{"compound": "scheelite-type YVO4", "space_group": "I41/a", "system": "temperature: 600", "method": "Boltzmann equation in PET-MAD, on a structure that the potential relaxed and DFT didn't", "share of the lattice thermal conductivity that is tunnelling between modes at 600 K by the Boltzmann equation in a learned potential [%]": 15, "share of the heat-carrying phonons' scattering that is by four-phonon collisions at 600 K by the Boltzmann equation in a learned potential [%]": 7, "free path beyond which half of the heat is carried at 600 K by the Boltzmann equation in a learned potential [nm]": 10.0}